We ran r²SCAN ΔSCF on r²SCAN+rVV10 geometries on a W atom (bonded to O and 4 Cl, and to N of the surface) of intact adsorbed WOCl4 on clean TiN(100) (coverage 0.86 per nm²) (remark: not checked against measurements; less sure for a transition metal in a compound) and found that its W 4f7/2 CLS after adding the surface's pre-adsorption work function (ref. W bonded to O and 4 Cl in WOCl₄ gas) is -7.20 eV, its initial-state part of the W 4f7/2 shift (relative to W bonded to O and 4 Cl in gaseous WOCl4, after adding the adsorbate-free surface's work function) is -3.67 eV and its final-state (screening) part of the W 4f7/2 shift (relative to W bonded to O and 4 Cl in gaseous WOCl4, after adding the adsorbate-free surface's work function) is -3.53 eV.
We ran PBEsol ΔSCF on r²SCAN+rVV10 geometries on a W atom (bonded to 6 F, and to F of the surface) of intact adsorbed WF6 on AlN(0001) with 3/4 ML of F (1 ML = one per top-layer Al atom) (coverage 1.00 per nm²) (remark: not checked against measurements; the slab has an unscreened polarization field; a bond of the surface opens; less sure, as electrons probably drifted into a level that the hole pulls down; less sure for a transition metal in a compound) and found that its W 4f7/2 chemical shift referenced to the tungsten atom bonded to 6 F in the free WF₆ molecule is -0.96 eV.